Within r2SCAN+rVV10, RbLuCuSe3 [Cmcm] is found to have a number of electrons in occupied 4p states per Rb atom of 6.0, an occupied Rb 4p band centre relative to EF of -10.46 eV, a number of electrons in occupied 5d states per Lu atom of 2.1, a number of electrons in occupied 4f states per Lu atom of 14, an occupied Lu 4f band centre relative to EF of -4.11 eV and a number of electrons in occupied 3d states per Cu atom of 9.6.
Within DFT-r2SCAN, AlAuCu4 [No. 12] is found to have an average net Bader charge per Cu atom of -0.13 e, an average net Bader charge per Au atom of -1.05 e and an average net Bader charge per Al atom of 1.58 e.